## Rb2ZrF6 (space group #164), substitutional Cl on the F site, 1/18 substitution
DFT-r2SCAN results
calculated maximum bandgap in the neighbourhood of the Fermi energy: 6.105 eV
calculated energy gap between occupied and unoccupied states: 6.105 eV

## (100)-oriented CdZn4Se4Te surface (space group #119), 4.1 Å thick film
mBEEF results
electron affinity: 3.5 eV

## Pt8Al (space group I4/mmm)
HSEsol results
calculated E_gap: 0.0 eV

## (100)-oriented EuCuGa3 surface (space group #107), 4.2 Å thick film
HISS results
remark: not the ground state
net magnetization: 1.5 Bohr magnetons per atom

## Pd3ZnIn2 (space group #123), substitutional Cu on the Pd site (next to 4 In, 6 Pd and 4 Zn), 1/12 substitution
DFT-r2SCAN results
a-axis length: 3.162 Å
c-axis length: 9.720 Å
average distance from the dopant site to its 14 nearest neighbors: 2.913 Å
atomic volume change ΔΩ/Ω0: -0.479 %

## USiS (space group #129), neutral interstitial H, 24 atoms per supercell
DFT-HSE06 results
DOS within ~0.4 eV of EF: 0.286 states/eV per atom
DOS spin polarization near EF: 25.76 %
M_tot per cell: 16.52 μ_B
largest local spin magnetic moment μ_spin: 1.833 μ_B

## (110)-oriented L21 TiCu2Al surface, 6.3 Å thick film
DFT-HSE06 results
calculated E_gap: 0.0 eV

## (010)-oriented MgCdSeTe surface (space group #9), 17.6 Å thick film
DFT-r2SCAN results
E_vac − E_VBM: 6.0 eV

## W6Co3NiAl6 (space group P-6)
SevenNet-0 (machine-learned potential) results
average volume per atom: 14 Å³/atom

## SnSb3 (space group Pmm2), neutral H interstitial, 32-atom cell, Sn-rich
SCAN+rVV10 results
remark: doubtful: it includes the strain energy of another functional's geometry
formation energy: 0.8 eV

## BaSb2B2O7 (space group #155), substitutional Ge on the Sb site, 1/8 substitution
r2SCAN+D3(BJ) results
M_tot per cell: 1 μ_B
largest local spin magnetic moment μ_spin: 0.116 μ_B

## Mg2CdZn3Te6 (space group P1), Cu substituting for Mg (site 2 of 2), 1 in 4
DFT-PBEsol results
energy of substitution: 2.1 eV